- I4_1/a NbO2(100)/Pnnm FeSe2(001) junction: r²SCAN+rVV10 with HSE06 band edges valence band offset of NbO2 with respect to FeSe2 -0.02 eV, conduction band offset of NbO2 with respect to FeSe2 -0.06 eV
- I-42d MgSiAs2(001) on F-43m InP(100), fit 2: DFT-HSE06 (remark: not checked against measurements) valence band offset of MgSiAs2 with respect to InP 0.09 eV
- I-42d ZnSnP2(100)/P-4m2 AlInAs2(001) [zincblende (100)] junction, fit 3: r²SCAN+rVV10 with dielectric-dependent hybrid r²SCAN band edges (remark: not checked against measurements) valence band offset of ZnSnP2 with respect to AlInAs2 0.00 eV, conduction band offset of ZnSnP2 with respect to AlInAs2 0.19 eV
- P2/c YTaO4(001)/Fm-3m AgCl(110) junction: r²SCAN+rVV10 with HSE06 band edges valence band offset of YTaO4 with respect to AgCl -1.94 eV, conduction band offset of YTaO4 with respect to AgCl 1.33 eV
- P-3m1 SrMg2Sb2(0001)/R-3m GeSb2Te4(0001) junction: r²SCAN+rVV10 with HSE06 band edges (remark: this method missed its lab check) valence band offset of SrMg2Sb2 with respect to GeSb2Te4 0.05 eV, conduction band offset of SrMg2Sb2 with respect to GeSb2Te4 1.22 eV
- P-4m2 AlInAs2(001) [zincblende (100)] on P4/nmm BaHfN2(001): r²SCAN+rVV10 with HSE06 band edges (remark: this method missed its lab check) valence band offset of AlInAs2 with respect to BaHfN2 0.74 eV, conduction band offset of AlInAs2 with respect to BaHfN2 0.00 eV
- Fm-3m PbTe(110) on P43212 Cu2S(100): r²SCAN+rVV10 with HSE06 band edges (remark: this method missed its lab check) valence band offset of PbTe with respect to Cu2S 0.26 eV, conduction band offset of PbTe with respect to Cu2S -0.85 eV
- P-4m2 CdZnTe2(001) [zincblende (100)]/F-43m InAs(100) junction, fit 3: r²SCAN+rVV10 with dielectric-dependent hybrid r²SCAN band edges (remark: not checked against measurements) valence band offset of CdZnTe2 with respect to InAs -0.04 eV
- P4/nmm BiOI(001)/Pnnm PtO2(110) junction: r²SCAN+rVV10 with HSE06 band edges (remark: this method missed its lab check) valence band offset of BiOI with respect to PtO2 -0.39 eV, conduction band offset of BiOI with respect to PtO2 -0.56 eV
- P-4m2 AlInAs2(100) [zincblende (110)]/P4/nmm Bi2OS2(001) junction: r²SCAN+rVV10 with HSE06 band edges valence band offset of AlInAs2 with respect to Bi2OS2 0.56 eV, conduction band offset of AlInAs2 with respect to Bi2OS2 1.30 eV
- Pnma Ca2Ge(011)/R3m GeTe(11-20) junction: r²SCAN+rVV10 with HSE06 band edges (remark: this method missed its lab check) valence band offset of Ca2Ge with respect to GeTe 0.08 eV, conduction band offset of Ca2Ge with respect to GeTe 0.18 eV
- F-43m InP(100) on Pnnm FeSe2(101): r²SCAN+rVV10 with HSE06 band edges valence band offset of InP with respect to FeSe2 -0.26 eV, conduction band offset of InP with respect to FeSe2 -0.43 eV
- I-42d ZnCN2(110) on Pbca ZnSb(010): r²SCAN+rVV10 with HSE06 band edges valence band offset of ZnCN2 with respect to ZnSb -2.53 eV, conduction band offset of ZnCN2 with respect to ZnSb 1.82 eV
- R-3m YOF(0001) on P63mc ZnS(0001)A: r²SCAN+rVV10 with HSE06 band edges valence band offset of YOF with respect to ZnS -1.78 eV, conduction band offset of YOF with respect to ZnS 1.44 eV
- F-43m AlAs(100) on I-42d ZnSnAs2(100), fit 3: r²SCAN+rVV10 with dielectric-dependent hybrid r²SCAN band edges (remark: not checked against measurements) valence band offset of AlAs with respect to ZnSnAs2 -0.83 eV, conduction band offset of AlAs with respect to ZnSnAs2 0.78 eV
- P4mm BaTiO3(100)/I4_1/a BaMoO4(001) junction: r²SCAN+rVV10 with HSE06 band edges valence band offset of BaTiO3 with respect to BaMoO4 1.24 eV, conduction band offset of BaTiO3 with respect to BaMoO4 -1.00 eV